First-principles data

[r²SCAN] Mg4Ag5Sn in P4/mmm: real part of the dielectric constant at a wavelength of 633 nm = -21, imaginary part of the dielectric function at 633 nm = 23
[r²SCAN] Sr2ZnGa4Ge3 in P-4m2: real part of the dielectric constant at a wavelength of 633 nm = -0.03, imaginary part of the dielectric function at 633 nm = 27
[r²SCAN] YTiAsO in P4/nmm: real part of the dielectric constant at a wavelength of 633 nm = 7.3, imaginary part of the dielectric function at 633 nm = 3.8
[r²SCAN] Ni2AuGa in P4/mmm: real part of the dielectric constant at a wavelength of 633 nm = -8.0, imaginary part of the dielectric function at 633 nm = 21
[r²SCAN] BaRhSn2Ge in I4mm: real part of the dielectric constant at a wavelength of 633 nm = 0.07, imaginary part of the dielectric function at 633 nm = 15
[r²SCAN] Ac2Zn6Si3 in P-62m: real part of the dielectric constant at a wavelength of 633 nm = 14, imaginary part of the dielectric function at 633 nm = 33
[r²SCAN] ErRh3Si2 in P6/mmm: real part of the dielectric constant at a wavelength of 633 nm = 0.81, imaginary part of the dielectric function at 633 nm = 16
[r²SCAN] Sr2ScPt4Zn3 in P-4m2: real part of the dielectric constant at a wavelength of 633 nm = -5.5, imaginary part of the dielectric function at 633 nm = 15
[r²SCAN] Ag2Au2Zn7 in Imm2: real part of the dielectric constant at a wavelength of 633 nm = -13, imaginary part of the dielectric function at 633 nm = 24
[r²SCAN+rVV10] Ba2Ag3AuBi4 in P-4m2: real part of the dielectric constant at a wavelength of 633 nm = 6.0, imaginary part of the dielectric function at 633 nm = 16
[r²SCAN] MnFe8 in I4/mmm: real part of the dielectric constant at a wavelength of 633 nm = -2.9, imaginary part of the dielectric function at 633 nm = 27
[r²SCAN] MoIr2Zn in P4/mmm: real part of the dielectric constant at a wavelength of 633 nm = -3.5, imaginary part of the dielectric function at 633 nm = 37
[r²SCAN] Ti5MnIr4 in P4/mmm: real part of the dielectric constant at a wavelength of 633 nm = 14, imaginary part of the dielectric function at 633 nm = 29
[r²SCAN] Sr3Au3Ge2 in Cmcm: real part of the dielectric constant at a wavelength of 633 nm = -1.8, imaginary part of the dielectric function at 633 nm = 17
[r²SCAN] Sc3Mg5 in Im-3m: real part of the dielectric constant at a wavelength of 633 nm = -8.0, imaginary part of the dielectric function at 633 nm = 14
[r²SCAN] Y3Mg3N in Fd-3m: real part of the dielectric constant at a wavelength of 633 nm = -5.2, imaginary part of the dielectric function at 633 nm = 12